Computed values

BaSrF$_{4}$ [P4/mmm] by LDA -> volume 16.6 Å³ per atom